DFT results

| formula | symmetry | case | method | remark | magnetic moment [μB per atom] |
|---|---|---|---|---|---|
| tetragonal erbium iron silicide ErFe₂Si₂ | I4/mmm | +2% biaxial strain in (001), no Poisson relaxation | DFT (r2SCAN) | - | 1.0 |
| Mn3V2O8 | P-1 | on the lattice of Zn3V2O8 | PBE0 | - | 1.2 |
| monoclinic copper nickel oxide CuNiO₂ | C2/m | (001) plane strained biaxially by -0.5% | DFT (r2SCAN) | doubtful | 0.2 |
| CeScSi | I4/mmm | -3% biaxial strain in the (001) plane, other dimensions held | r²SCAN+SOC | - | 0.6 |
| hexagonal titanium cobalt germanide TiCoGe | P-62m | - | DFT (LDA) | - | 0.0 |
| orthorhombic PdRhCo₃ intermetallic | Cmmm | - | BEEF-vdW | - | 1.2 |
| tetragonal Ru₂W₂GeSi₇ | P4mm | - | DFT (r2SCAN) | - | 0.0 |
| triclinic manganese platinum selenide MnPtSe₄ | P-1 | - | MS0 | - | 0.0 |